Simulation summary

HSE06 gives HfTiC in P4/nmm a density of states within about 0.2 eV of the Fermi level of 0.351 states/eV per atom.
GW (G0W0 from PBE) predicts that PbTaNO2 in P4/mmm (on the lattice of BaTaNO2) has a computed smallest direct gap of 1.304 eV.
HISS gives beta-oxygen (O) a net magnetic moment of 1.00 μB/atom.
MACE-MPA-0 (machine-learned potential) predicts that BaCa₂Cu₂Al₂ in R3̄m, no. 166 (remark: doubtful: it relaxed to a cell whose proportions differ from the given one's by over 8%) has a bulk modulus of 28 GPa.
HSE06+D3 gives carbon disulfide in R3̄c, no. 167 (at 1 GPa) a computed smallest direct gap of 3.895 eV.
PBE predicts that Re₄Mn₉Co in P6₃/mmc, no. 194 has a largest spin moment on one atom of 3.010 μB.
PBEsol predicts that HgZn3S3Te in R3m has a volume of 22.6 Å³/atom.
rev-vdW-DF2 predicts that orthorhombic mercuric oxide (+0.75% uniaxial strain along [100]) has a lowest optical phonon at the zone centre (negative if imaginary) of 36.67 cm⁻¹.
rev-vdW-DF2 gives In₂Ga₂SSe₃ in Pm, no. 6 (-2.4% biaxial strain in the (001) plane) a hole mass (harmonic mean over directions) of 0.254 m_e, an energy relative to the unstrained cell of 9.083 meV/atom and a mean in-plane stress, positive in tension of -2.304 GPa.
r2SCAN predicts that NaAg₂LaP₂ in P3̄m1, no. 164 has a computed smallest direct gap of 1.176 eV.
r2SCAN gives Fe2MnNi in Fm-3m a volume of 12.0 Å³/atom.
B3PW91 gives Cs₃RbO₂ in P4̄m2, no. 115 a computed smallest direct gap of 3.118 eV.
PBEsol predicts that beta-copper gallium oxide (-0.8% uniaxial strain along [001]) has an energy relative to the unstrained cell of 0.315 meV/atom and a uniaxial stress, positive in tension of -1.052 GPa.
PBEsol gives PdPt₂ in C2/m, no. 12 a density of states within about 0.2 eV of the Fermi level of 1.784 states/eV per atom.
optPBE-vdW gives Mg₂Zn₃STe₄ in R3m, no. 160 a mean electron effective mass of 0.17 m_e.
r2SCAN+D4 predicts that C₄O₂Se₄ in P2₁/c, no. 14 (+1.5% biaxial strain in the (010) plane, other dimensions held) has a hole mass (harmonic mean over directions) of 3.442 m_e, an energy relative to the unstrained cell of 1.030 meV/atom and a mean in-plane stress, positive in tension of 0.528 GPa.